Simulation summary

Calculations on Hf2Ti2AuZn (Cm) with r2SCAN (remark: doubtful: it includes the strain energy of another functional's geometry) yield a Hf4AuZn–Ti4AuZn mixing energy (C2/m endmembers as reference) of 11.98 meV per atom.